monoclinic GaAlSb2 in #8, neutral Al antisite on the Sb site (AlSb) (next to 1 Al and 3 Ga), -1% biaxial strain in the (11-20) plane, 32-atom supercell
functional: GGA-PBEsol
mean outward shift of the defect site's first shell of neighbours: -0.134 Å
largest shift of a host atom: 0.155 Å

monoclinic GeSi2N4 in #9, neutral Si antisite on the Ge site (SiGe), 28-atom supercell
functional: GGA-PBEsol
mean outward shift of the defect site's first shell of neighbours: -0.086 Å
largest shift of a host atom: 0.091 Å

tetragonal BP in #119, neutral P antisite on the B site (PB), +1.6% biaxial strain in the (001) plane, 32-atom supercell
functional: GGA-PBE
mean outward shift of the defect site's first shell of neighbours: 0.232 Å
largest shift of a host atom: 0.233 Å

cubic Hf4C3N in #221, neutral C antisite on the N site (CN), 32-atom supercell
functional: GGA-PBE
mean outward shift of the defect site's first shell of neighbours: -0.010 Å
largest shift of a host atom: 0.010 Å

Y2Ga2AlInN6 in P1, neutral N vacancy (site 4 of 6), 36-atom cell
functional: GGA-PBE
mean outward shift of the defect site's first shell of neighbours: -0.067 Å
largest shift of a host atom: 0.200 Å

rhombohedral InGaN2 in #160, neutral In antisite on the Ga site (InGa), 28-atom supercell
functional: GGA-PBEsol
mean outward shift of the defect site's first shell of neighbours: 0.162 Å
largest shift of a host atom: 0.162 Å

trigonal InGa5As5Sb in #156, neutral Sb antisite on the Ga site (SbGa) (site 5 of 5), 36-atom supercell
functional: r2SCAN meta-GGA
mean outward shift of the defect site's first shell of neighbours: 0.273 Å
largest shift of a host atom: 0.306 Å

rhombohedral Al2O3 in #160, neutral Al vacancy (VAl) (5-fold site), 35-atom supercell
functional: r2SCAN meta-GGA
mean outward shift of the defect site's first shell of neighbours: 0.056 Å
largest shift of a host atom: 0.263 Å

wurtzite MgTe in #186, neutral Te vacancy (VTe), 36-atom supercell
functional: GGA-PBEsol
mean outward shift of the defect site's first shell of neighbours: -0.393 Å
largest shift of a host atom: 0.528 Å

monoclinic Sn3Ge3N8 in #6, neutral N vacancy (VN) (site 5 of 8), 28-atom supercell
functional: GGA-PBE
mean outward shift of the defect site's first shell of neighbours: -0.032 Å
largest shift of a host atom: 0.082 Å

trigonal CdZn2Se3 in #156, neutral Cd antisite on the Zn site (CdZn) (site 4 of 4), 48-atom supercell
functional: r2SCAN meta-GGA
mean outward shift of the defect site's first shell of neighbours: 0.138 Å
largest shift of a host atom: 0.148 Å

Sc2ZnS4 in Fd-3m, neutral S vacancy, 28-atom cell
functional: GGA-PBE
mean outward shift of the defect site's first shell of neighbours: -0.234 Å
largest shift of a host atom: 1.272 Å